Simulation summary

1. lanthanum yttrium gallium oxide LaYGa2O6 (No. 155): GGA-PBE (remark: doubtful: the cell and its end members may not have kept one structure) alloy formation enthalpy from the R-3c parent compounds LaGaO3 and YGaO3 9.274 meV per atom